crystal	case	method	remark	result
Ir(111) coating on CaZrO3(001)	-	r2SCAN+rVV10	this method failed a lab check: a work of adhesion's change between two substrates	reversible work per unit area to separate the interface into two free surfaces 1.57 J m⁻²; Wad (capped at 2γ_metal) 1.57 J m⁻²; Young contact angle θY 117 degrees
amorphous Zr0.6Y0.4O1.8 on GaN	-	r2SCAN with hybrid band edges	a learned potential made the glass; this method failed a lab check: barrier for electrons	conduction-edge offset (Zr0.6Y0.4O1.8 minus GaN) 1.385 eV
c-BN(110) grown on Bi2S3(100)	-	r2SCAN+rVV10 with HSE06 band edges	-	ΔEv (BN relative to Bi2S3) -1.14 eV
InAs(110) grown on InGaSb2(100) [zincblende (110)]	-	r2SCAN+rVV10 with HSE06 band edges	not checked against measurements	ΔEv (InAs relative to InGaSb2) -0.64 eV; ΔEc (InAs relative to InGaSb2) -0.46 eV
PtGe2 on a c-BN(001) substrate	-	r2SCAN with HSE06 band edges	this method failed its lab check	electron barrier height 2.92 eV; hole barrier height 2.86 eV
Rb2S3(100) on TiO2(101) (I4_1/amd)	-	r2SCAN+rVV10	-	work per unit area to separate the interface into two free surfaces 0.61 J m⁻²; d_min (film–substrate) 2.46 angstrom; interface dipole -0.27 eV
interface of Al0.4375Ga0.5625As with Al0.0625Ga0.9375As0.8125P0.1875, (001) orientation, at the in-plane lattice constant of GaAs	-	HSE06 with spin–orbit coupling	-	ΔEc (Al0.0625Ga0.9375As0.8125P0.1875 relative to Al0.4375Ga0.5625As) -0.227 eV; ΔEv (Al0.4375Ga0.5625As relative to Al0.0625Ga0.9375As0.8125P0.1875) -0.164 eV; calculated band gap of Al0.4375Ga0.5625As 1.916 eV; calculated band gap of Al0.0625Ga0.9375As0.8125P0.1875 1.525 eV
ScSi(010) on PtSi(101)	-	r2SCAN+rVV10	-	work per unit area to separate the interface into two free surfaces 3.11 J m⁻²; d_min (film–substrate) 2.41 angstrom; work function of ScSi minus that of PtSi -2.44 eV
SrV2O6(001) grown on orthorhombic BaTiO3(010)	-	r2SCAN+rVV10 with HSE06 band edges	-	ΔEv (SrV2O6 relative to BaTiO3) -0.81 eV; ΔEc (SrV2O6 relative to BaTiO3) -0.12 eV
Ba2PdF6(100) on orthorhombic BaTiO3(100)	-	r2SCAN+rVV10	-	work per unit area to separate the interface into two free surfaces 1.56 J m⁻²; d_min (film–substrate) 1.94 angstrom; interface dipole -0.47 eV
a-Al0.8B0.2O1.5/4H-SiC	-	dielectric-dependent PBE0	a learned potential made the glass	calculated band-gap energy of the gate insulator 7.681 eV
NbB2(11-20) on BaSrTi2O6(110) [perovskite (100)]	-	r2SCAN+rVV10	this method failed a lab check: work of separation	work per unit area to separate the interface into two free surfaces 1.84 J m⁻²
P212121 GeF2(100) on P-3m1 MgI2(01-11)	-	r2SCAN+rVV10 with HSE06 band edges	-	ΔEv (GeF2 relative to MgI2) -1.05 eV; ΔEc (GeF2 relative to MgI2) -0.05 eV
CaZn2As2(10-11) grown on ZnO(10-10)	-	r2SCAN+rVV10 with HSE06 band edges	-	ΔEv (CaZn2As2 relative to ZnO) 2.55 eV; ΔEc (CaZn2As2 relative to ZnO) 1.24 eV
ZrVSi on a 4H-SiC(0001) substrate	-	DFT (r2SCAN)	-	interfacial energy γ 1.85 J m⁻²
Re(0001) on ZrSiO4(100) (zircon structure)	-	r2SCAN+rVV10 with HSE06 band edges	-	electron barrier height 2.15 eV
bismuth replacing silicon at the interface between NiSi2(110) and Si(110)	areal density 0.8 × 10¹⁴ cm⁻²	DFT (r2SCAN)	an idealized interface; this method failed its lab check	energy of segregation from the silicon interior to the interface -0.51 eV; E_seg (relative to bulk NiSi2) -1.59 eV; electron barrier change due to interface doping, ΦBn(doped) − ΦBn(clean) -0.06 eV
I41/amd BaCu2O2(001) on Fm-3m CaS(100)	-	r2SCAN+rVV10 with HSE06 band edges	-	ΔEv (BaCu2O2 relative to CaS) 0.06 eV; ΔEc (BaCu2O2 relative to CaS) -0.75 eV
Al(111) coating on β-silicon nitride-structured Si3N4(10−10)	-	r2SCAN+rVV10	-	interfacial spacing d 2.00 angstrom
Ru(0001) on SrO2(001)	-	r2SCAN+rVV10	this method failed a lab check: work of separation	work per unit area to separate the interface into two free surfaces 3.44 J m⁻²
NbRu(101) on Si2CN4(100)	-	r2SCAN+rVV10	this method failed a lab check: work of separation	work per unit area to separate the interface into two free surfaces 2.41 J m⁻²
P4/nmm CuMnAs(001) on P21/m HfSe3(101)	-	r2SCAN+rVV10	this method failed a lab check: work of separation	work per unit area to separate the interface into two free surfaces 2.00 J m⁻²
a-Ta0.9Sc0.1O2.06N0.23/GaN	-	r2SCAN with hybrid band edges	a learned potential made the glass; this method failed a lab check: barrier for electrons	conduction-edge offset (Ta0.9Sc0.1O2.06N0.23 minus GaN) 1.212 eV
Im-3m Fe(100) on I-4 ZnGa2Se4(100)	-	r2SCAN+rVV10	this method failed a lab check: work of separation	work per unit area to separate the interface into two free surfaces 1.54 J m⁻²